WC gives an InAl2P3(010) slab (Cc) (5.9 Å slab) an ionization energy of 5.35 eV. DFT-PBEsol predicts that Rb2MnI6 (Fm-3m) (remark: doubtful: the moment doesn't fit the electron count, so bands are partly filled on this k-mesh) has a largest local magnetic moment (spin contribution) of 3.258 μB. hybrid DFT (HSE06) gives the (100) surface of SrAu4ZnIn (I-4m2) (7.1 Å film) (remark: doubtful) an electronic DOS in a window of about ±0.2 eV centered on the Fermi energy of 0.276 states/eV per atom. r2SCAN+rVV10 gives the point defect S_F in Cs3GaF6 (R-3) (substitution level 1/24) a net spin magnetic moment per cell of 1 μB and a largest local magnetic moment (spin contribution) of 0.649 μB. PET-OMat-S (machine-learned potential) gives Ag2Au2Sn (Cm) a bulk modulus B of 87 GPa. r2SCAN+SOC predicts that a BaSc2S3(11-20) slab (P-3m1) (7.6 Å slab) has a surface energy σ of 0.82 J/m2. hybrid DFT (HSE06) predicts that a Ni8N(111) slab (Fm-3m) (12.3 Å slab) (remark: doubtful: the cells may be in different spin or electronic states, so their differences needn't come from the stated change) has an electronic DOS in a window of about ±0.2 eV centered on the Fermi energy of 0.151 states/eV per atom and a spin polarization around the Fermi energy of -18.16 %. DFT-PBEsol predicts that a ScAgGe(11-20) slab (P-6m2) (4.3 Å slab) has a surface energy σ of 1.28 J/m2. optB88-vdW predicts that an Ag2CuInSe4(100) slab (I-42m) (10.7 Å slab) (remark: doubtful: it includes the strain energy of another functional's geometry) has a surface energy σ of 0.44 J/m2. hybrid DFT (HSE06) predicts that As substituting for S (site 2 of 2) in a sheet of Mo2S2SeTe (8.33% As) (remark: doubtful) has an E_vac − EF of 5.20 eV. hybrid DFT (HSE06) predicts that the point defect I_Te (3-fold site) in Sn2Ge2Se3Te (Pm) (substitution level 1/4) has a calculated maximum gap around the Fermi energy of 0.864 eV and a calculated energy gap between occupied and unoccupied states of 0.000 eV. DFT (r2SCAN) predicts that a Mg3Rh2Zn4(100) slab (C2/m) (16.6 Å slab) has an E_vac − EF of 3.82 eV.